Computed values

We ran DD-PBE0 on HSE06 geometries on the C-vacancy pair (CSi–VO) in alpha-quartz SiO2 (No. 154) (charge +1, spin 1/2, about C1 symmetry, nucleus: O with 2 Si at 1.61 to 1.62 Å, 1.62 Å from the atom with the most spin) (remark: this charge is never the stable one) and found that its isotropic ¹⁷O hyperfine coupling a is -51.2 MHz, its axial ¹⁷O hyperfine coupling b (A∥ = a + 2b) is -12.7 MHz, its quadrupole coupling eQVzz/h of ¹⁷O is -5.31 MHz and its net spin on the atom (in its Voronoi cell) is 0.075 electrons. When Cr substituting for Hf (CrHf) in monoclinic HfO2 (charge +2, spin 1, about C1 symmetry, nucleus: O with 3 Hf at 2.15 to 2.20 Å and 1 O at 2.38 Å, 2.96 Å from the atom with the most spin) is calculated with r²SCAN on HSE06 geometries (remark: a lower, rearranged state exists; in a test radical the isotropic part was over 25% off the all-electron value), the isotropic ¹⁷O hyperfine coupling a is -45.7 MHz and the axial ¹⁷O hyperfine coupling b (A∥ = a + 2b) is -55.3 MHz.